- Co2NiPtSi8 [I4/mmm]: PET-OMat-S (machine-learned potential) incompressibility 155 GPa